[DFT (PBE)] Pt, (001) facet, film 7.9 angstroms in thickness: electron work function = 5.64 eV [experiment: Pt (Fm-3m): work function 5.32 eV (Richardson plot, thermionic emission)]
[DFT (PBE)] Pt2Si3 (P63/mmc), (11-20) surface, 3.9 Å film: electron work function = 4.90 eV
[PBE+D3(BJ)] HfVS4 (P2/m), 2D slab, layer count 2: electron work function = 5.82 eV
[DFT-LDA] TiMo (Cmme), (010) facet, film 4.5 angstroms in thickness: electron work function = 4.80 eV
[rev-vdW-DF2] 1T'-TaTe2 (C2/m), sheet, 2 layers: electron work function = 4.97 eV
[DFT (PBE)] LiZn, (111) thin film, thickness ≈ 14 Å, Ga substituted for the outermost Zn: electron work function = 4.43 eV
[DFT (PBEsol)] ReRu (R-3m), (11-20) surface, 5.4 Å film: electron work function = 4.64 eV
[DFT-LDA] NiCu (C2/m), (001) surface, 12.6 Å film: electron work function = 4.96 eV
[DFT (PBE)] CrB-type ScSi (Cmcm), (100) surface, 7.9 Å film: electron work function = 3.97 eV
[HSE06+D3(BJ)-ATM] WSi2, (0001) thin film, thickness ≈ 9 Å, Sn substituted for the outermost Si (remark: doubtful: this k-mesh is coarse for a metal): electron work function = 3.59 eV
[DFT (PBEsol)] VW2Si6 (Immm), (001) facet, film 9.5 angstroms in thickness: electron work function = 4.90 eV
[RPBE] Fe2Pt3Ni (P2/m), (001) facet, film 13.2 angstroms in thickness: electron work function = 4.95 eV
[r2SCAN+rVV10] WGe2 (I4/mmm), (001) facet, film 4.1 angstroms in thickness: electron work function = 4.66 eV
[r2SCAN+D3(BJ)] TaWS4 (Pm), sheet, 2 layers: electron work function = 6.00 eV
[DFT (PBE)] WMoC2 (Imm2), (100) surface, 4.4 Å film: electron work function = 4.37 eV
[PBE+D3(BJ)] ScSbSeTe2 (R3m), 2D slab, layer count 2 (remark: doubtful): electron work function = 3.27 eV
[r2SCAN meta-GGA] WVSe4, 2D slab: electron work function = 5.55 eV
[PBE+D3(BJ)] MnBiInTe4 (R3m), 2D slab, layer number N = 1 (remark: doubtful): electron work function = 4.91 eV
[DFT (PBE)] PdBiSb (P-1), (001) facet, film 6.3 angstroms in thickness: electron work function = 3.89 eV
[DFT (PBE)] alpha-Co, (10-10) facet, film 10.8 angstroms in thickness: electron work function = 4.71 eV [experiment: Co (P63/mmc): work function 4.97 eV (measured in UHV)]
[DFT (PBE)] Nb2WMo2 (C2/m), (110) surface, 8.5 Å film: electron work function = 4.12 eV
[DFT (PBEsol)] orthorhombic YMnO3 (Pnma), (100) facet, film 11.2 angstroms in thickness: electron work function = 4.01 eV
[DFT (PBEsol)] Ge2PBr, point defect Se_Br in a sheet, site fraction 1/8 (remark: doubtful): electron work function = 5.52 eV
[DFT-LDA] HgSbTe2 (P-6m2), (11-20) facet, film 5.2 angstroms in thickness: electron work function = 4.27 eV
[vdW-DF-cx] Cr2Tl (I4/mmm), (100) surface, 6.1 Å film (remark: doubtful): electron work function = 4.24 eV
[DFT (PBE)] WN2 (P-6m2), (11-20) facet, film 4.3 angstroms in thickness: electron work function = 3.30 eV
[DFT (PBEsol)] epsilon-FeSi, (001) facet, film 4.4 angstroms in thickness: electron work function = 4.63 eV
[DFT (PBE)] Sb4SeTe5, neutral point defect Se_Sb (next to 1 Se and 5 Te) in a sheet, 20-site supercell: electron work function = 4.97 eV
[DFT (PBEsol)] CoAl (R-3m), (11-20) facet, film 5.4 angstroms in thickness: electron work function = 4.22 eV
[r2SCAN meta-GGA] C14 TaCo2 (P63/mmc), (10-10) facet, film 8.1 angstroms in thickness: electron work function = 4.33 eV
[r2SCAN+rVV10] Fe3Ni2 (C2/m), (001) surface, 16.5 Å film: electron work function = 4.56 eV
[r2SCAN+SOC] NaCl-type HfC, (001) facet, film 9.3 angstroms in thickness: electron work function = 3.92 eV [experiment: HfC (Fm-3m): work function 3.47 eV (298 K)]